{"formula": "CuMnInTe3", "sg": "Cm, no. 8", "xc": "r2SCAN with spin–orbit coupling", "orbital moment μ_L of Mn for spins parallel to [0.75 −0.02 1] [Bohr magnetons]": 0.030, "orbital moment μ_L of Mn for spins parallel to [−0.08 0.11 1] [Bohr magnetons]": 0.025}
{"formula": "VCo2Pt8", "sg": "C2/m, no. 12", "xc": "r2SCAN with spin–orbit coupling", "orbital moment μ_L of V for spins parallel to [0.46 0 1] [Bohr magnetons]": 0.082, "orbital moment μ_L of Co for spins parallel to [0.46 0 1] [Bohr magnetons]": 0.069, "μ_orb of Co (spins ∥ b) [Bohr magnetons]": 0.059}
{"formula": "Sc3Ir4Si4", "sg": "Immm, no. 71", "xc": "r²SCAN", "V_zz(Ir) [×10²¹ V/m²]": -23.4, "η_Q(Ir)": 0.46, "absolute value of the nuclear quadrupole coupling constant of iridium [MHz]": 461, "highest Ir NQR frequency [MHz]": 238}
{"formula": "BaMg4Au", "sg": "Pmma, no. 51", "xc": "r²SCAN", "V_zz(Au) [×10²¹ V/m²]": 7.39, "η_Q(Au)": 0.42}
{"formula": "NiAgAu", "sg": "P4/nmm, no. 129", "xc": "r2SCAN with spin–orbit coupling", "orbital contribution to the Ni magnetic moment with spins oriented along the c axis [Bohr magnetons]": 0.064}
{"formula": "La3Ag9Au2", "sg": "Immm, no. 71", "xc": "r²SCAN", "V_zz(Au) [×10²¹ V/m²]": 16.5, "η_Q(Au)": 0.02, "absolute value of the nuclear quadrupole coupling constant of gold [MHz]": 219, "highest Au NQR frequency [MHz]": 109}
{"formula": "SnTa2O6", "sg": "C2/c", "case": "interstitial Ta, in the growth that favours it most", "xc": "r2SCAN with HSE06 band edges", "E_f(q = +3, E_F = E_VBM) [eV]": -0.34}
{"formula": "La2Si3O9", "sg": "P6_3/m, no. 176", "xc": "GW (G0W0@r2SCAN)", "theoretical energy band gap [eV]": 7.14}
{"formula": "NaBaP", "sg": "P-62m, no. 189", "xc": "r2SCAN with spin–orbit coupling", "S (undoped, 600 K) [μV K⁻¹]": -151}
{"formula": "Nb2FePtSn2", "sg": "I-42d, no. 122", "xc": "HSE06 with spin–orbit coupling", "S (undoped, 600 K) [μV K⁻¹]": -524, "S (undoped, 900 K) [μV K⁻¹]": -289}
{"formula": "La3Si6N11", "sg": "P4bm, no. 100", "xc": "GW (G0W0@r2SCAN)", "theoretical energy band gap [eV]": 4.65}
{"formula": "TaNiTe5", "sg": "Cmcm", "case": "electrons", "xc": "r2SCAN with spin–orbit coupling", "remark": "The undoped crystal's own electrons and holes change the coefficient by 10 μV/K or more up to 10²⁰ per cm³ at 300 K, up to 10²⁰ at 600 K and up to 10²¹ at 900 K, and the second set's often at heavier doping and lower temperature too. Those values hang on the overlap, and on giving electrons and holes the same relaxation time. r2SCAN can close a real gap. HSE06 gives these bands no gap", "Seebeck coefficient S at T = 300 K and doping concentration 1e+18 cm⁻³ [μV K⁻¹]": -2, "Seebeck coefficient S at T = 300 K and doping concentration 1e+19 cm⁻³ [μV K⁻¹]": -2, "Seebeck coefficient S at T = 300 K and doping concentration 1e+20 cm⁻³ [μV K⁻¹]": -2, "Seebeck coefficient S at T = 300 K and doping concentration 1e+21 cm⁻³ [μV K⁻¹]": 0}
{"formula": "Zn2In2S5", "sg": "P6_3mc, no. 186", "case": "holes", "xc": "r2SCAN with spin–orbit coupling", "remark": "The undoped crystal's own electrons and holes change the coefficient by 10 μV/K or more up to 10¹⁹ per cm³ at 600 K and up to 10¹⁹ at 900 K, and the second set's often at heavier doping and lower temperature too. Those values, of which some even have their sign reversed, hang on the gap, and on giving electrons and holes the same relaxation time. r2SCAN usually makes a gap too narrow. HSE06 gives these bands a gap of 0.85 eV", "maximum power factor per unit relaxation time (PF/τ) at 300 K [×10¹⁰ W/(m K² s)]": 8.1, "maximum power factor per unit relaxation time (PF/τ) at 600 K [×10¹⁰ W/(m K² s)]": 16}
{"formula": "KHgPaCl6", "sg": "P-31c, no. 163", "xc": "r2SCAN+rVV10", "V_zz(Hg) [×10²¹ V/m²]": 1.82, "η_Q(Hg)": 0.00}
{"formula": "MgRhAuIn", "sg": "P4mm, no. 99", "xc": "r²SCAN", "V_zz(Au) [×10²¹ V/m²]": -8.33, "η_Q(Au)": 0.00, "absolute value of the nuclear quadrupole coupling constant of gold [MHz]": 110, "highest Au NQR frequency [MHz]": 55.1}
{"formula": "iodargyrite (silver(I) iodide)", "case": "based on the r²SCAN-rVV10 crystal structure", "xc": "G0W0@HSE06", "theoretical energy band gap [eV]": 3.41, "expt.": "band gap 2.8 eV (wurtzite, 300 K)"}